{"formula": "HfN", "sg": "P6_3/mmc", "case": "(11-20)-oriented surface, slab thickness = 6.3 Å", "xc": "HSE06 hybrid DFT", "remark": "doubtful: it includes the strain energy of another functional's geometry", "surface energy γ [J m-2]": 2.6}
{"formula": "Ga2BN2P", "sg": "Imm2", "case": "(100)-oriented surface, slab thickness = 6.4 Å", "xc": "PBEsol+D3(BJ)", "remark": "doubtful: it includes the strain energy of another functional's geometry", "surface energy γ [J m-2]": 1.7}
{"formula": "Cu5PdY6", "sg": "Cmmm", "case": "(010)-oriented surface, slab thickness = 21.8 Å", "xc": "r²SCAN+SOC", "remark": "doubtful: it includes the strain energy of another functional's geometry", "surface energy γ [J m-2]": 1.2}
{"formula": "Ta6Ru5Rh", "sg": "C2/m", "case": "(110) surface, 8.1 Å film", "xc": "HSE06 hybrid DFT", "remark": "doubtful: it includes the strain energy of another functional's geometry", "surface energy γ [J m-2]": 3.3}
{"formula": "NbLaSi3", "sg": "P6_3/mmc", "case": "(11-20)-oriented surface, slab thickness = 12.4 Å", "xc": "SG4", "remark": "doubtful: it includes the strain energy of another functional's geometry", "surface energy γ [J m-2]": 1.9}
{"formula": "SnNi2Zr", "sg": "P6_3/mmc", "case": "(10-10)-oriented surface, slab thickness = 11.0 Å", "xc": "HSE06 hybrid DFT", "remark": "doubtful: it includes the strain energy of another functional's geometry", "surface energy γ [J m-2]": 2.2}
{"formula": "AlCu2Ba", "sg": "Pmmn", "case": "(010)-oriented surface, slab thickness = 10.4 Å", "xc": "r2SCAN meta-GGA", "surface energy γ [J m-2]": 0.9}
{"formula": "rock-salt NpTe", "case": "(110)-oriented surface, slab thickness = 10.8 Å", "xc": "r2SCAN meta-GGA", "surface energy γ [J m-2]": 0.4}
{"formula": "SnCdPbTe3", "sg": "Imm2", "case": "(010)-oriented surface, slab thickness = 12.6 Å", "xc": "GGA-PBEsol", "surface energy γ [J m-2]": 0.2}
{"formula": "In2TeSe", "sg": "R-3m", "case": "(11-20) surface, 8.5 Å film", "xc": "DFT-LDA", "remark": "doubtful: it includes the strain energy of another functional's geometry", "surface energy γ [J m-2]": 0.5}
{"formula": "LaCoNiP2", "sg": "I-4m2", "case": "(100) surface, 7.6 Å film", "xc": "r²SCAN+rVV10", "remark": "doubtful: it includes the strain energy of another functional's geometry", "surface energy γ [J m-2]": 1.6}
{"formula": "Bi2SO6", "sg": "C2/c", "case": "(001) surface, 11.7 Å film", "xc": "HSE06 hybrid DFT", "surface energy γ [J m-2]": 0.3}
{"formula": "CoCrAs2", "sg": "Pmn21", "case": "(100) surface, 3.5 Å film", "xc": "PBEsol+SOC", "remark": "doubtful: it includes the strain energy of another functional's geometry", "surface energy γ [J m-2]": 1.0}
{"formula": "PtTi2Si2", "sg": "P4/mbm", "case": "(100)-oriented surface, slab thickness = 15.4 Å", "xc": "GGA-PBEsol", "surface energy γ [J m-2]": 2.3}
{"formula": "AlPtCa", "sg": "P4/nmm", "case": "(100)-oriented surface, slab thickness = 8.4 Å", "xc": "MACE-MPA-0 (machine-learned potential)", "surface energy γ [J m-2]": 0.9}
{"formula": "NbAlO4", "sg": "C2/c", "case": "(010)-oriented surface, slab thickness = 15.1 Å", "xc": "r2SCAN meta-GGA", "surface energy γ [J m-2]": 1.7}
{"formula": "SnAg2RaS4", "sg": "I222", "case": "(010)-oriented surface, slab thickness = 7.2 Å", "xc": "HSE06 hybrid DFT", "surface energy γ [J m-2]": 0.2}
{"formula": "Ni2PdSi4", "sg": "R-3m", "case": "(10-11)-oriented surface, slab thickness = 12.6 Å", "xc": "GGA-PBEsol", "surface energy γ [J m-2]": 1.6}
{"formula": "Pt2Co", "sg": "I4/mmm", "case": "(110)-oriented surface, slab thickness = 5.7 Å", "xc": "GGA-PBEsol", "surface energy γ [J m-2]": 2.6}
{"formula": "Ca3InN3", "sg": "P63/m", "case": "(0001) surface, 10.0 Å film", "xc": "HSE06 hybrid DFT", "surface energy γ [J m-2]": 0.6}
{"formula": "HgAg2GeS2Se2", "sg": "Fmm2", "case": "(110)-oriented surface, slab thickness = 14.4 Å", "xc": "optPBE-vdW", "remark": "doubtful: it includes the strain energy of another functional's geometry", "surface energy γ [J m-2]": 0.5}
{"formula": "CdZn2SeTe2", "sg": "I-4m2", "case": "(100) surface, 10.7 Å film", "xc": "PBEsol+D3", "surface energy γ [J m-2]": 0.5}
{"formula": "ordered Ba0.5Ca0.5F", "sg": "R-3m", "case": "(10-10)-oriented surface, slab thickness = 11.3 Å", "xc": "SevenNet-l3i5+D3(BJ) (machine-learned potential)", "surface energy γ [J m-2]": 0.4}
{"formula": "NbTa2VC4", "sg": "R3m", "case": "(11-20)-oriented surface, slab thickness = 6.2 Å", "xc": "GGA-PBEsol", "surface energy γ [J m-2]": 3.5}
{"formula": "ordered Sr0.2Ca0.8O", "sg": "C2/m", "case": "(010)-oriented surface, slab thickness = 3.4 Å", "xc": "rigid-ion Morse (force field)", "surface energy γ [J m-2]": 1.3}
{"formula": "CuBSSe", "sg": "Cc", "case": "(010)-oriented surface, slab thickness = 7.2 Å", "xc": "HSE06 hybrid DFT", "surface energy γ [J m-2]": 0.3}
{"formula": "Pr2O2Te", "sg": "I4/mmm", "case": "(100)-oriented surface, slab thickness = 5.9 Å", "xc": "PBEsol+SOC", "surface energy γ [J m-2]": 1.1}
{"formula": "Fe2Pt3", "sg": "Fdd2", "case": "(100) surface, 4.6 Å film", "xc": "DFT-LDA", "remark": "doubtful: it includes the strain energy of another functional's geometry", "surface energy γ [J m-2]": 2.2}
{"formula": "ordered Ba0.5Sr0.5ZnSi0.5Sn0.5", "sg": "P3m1", "case": "(11-20)-oriented surface, slab thickness = 6.7 Å", "xc": "vdW-DF2", "remark": "doubtful: it includes the strain energy of another functional's geometry", "surface energy γ [J m-2]": 0.8}
{"formula": "Pd13Si2", "sg": "P-1", "case": "(100)-oriented surface, slab thickness = 9.7 Å", "xc": "GGA-PBEsol", "surface energy γ [J m-2]": 1.9}
{"formula": "BaRhIrSn2", "sg": "I-4m2", "case": "(100) surface, 8.9 Å film", "xc": "DFT-LDA", "remark": "doubtful: it includes the strain energy of another functional's geometry", "surface energy γ [J m-2]": 1.1}
{"formula": "SnCu2Tl2Se4", "sg": "Fmm2", "case": "(110)-oriented surface, slab thickness = 8.0 Å", "xc": "HSE06 hybrid DFT", "surface energy γ [J m-2]": 0.1}